Calculated properties

Task: estimate the r2SCAN+rVV10 result for Ca3 Rh1 in Cmcm.
Answer: volume per atom 29.6 Å^3/atom